First-principles data

According to DFT (PBEsol), Gd2InO2 (space group I4/mmm, #139) has a magnetic moment of 2.81 μB/atom.
At the r2SCAN meta-GGA level, Rb2KAu3Bi2 (space group R-3m, #166) shows a calculated band gap of 1.23 eV.